Simulation summary

At the r2SCAN ΔSCF on r2SCAN+rVV10 geometries level, a surface In atom (bonded to 3 O; 1.3 Å below the adsorbate-free surface's top heavy atom) beside reacted Si2H6 (split into H3OSi (with O from the slab, with no bond to the surface) and SiH3 (on O)) on clean amorphous InGaZnO₄ (coverage 0.86 × 10¹⁴ cm⁻²) (remark: its lab check passed, but had no case like this; one small patch, and a learned potential made the glass; other products may be lower) shows a core-level In 3d5/2 binding-energy shift (relative to the substrate's own line) of -0.28 eV, an initial-state part of the In 3d5/2 shift (relative to the substrate's own line) of 0.05 eV and a final-state (screening) part of the In 3d5/2 shift (relative to the substrate's own line) of -0.33 eV.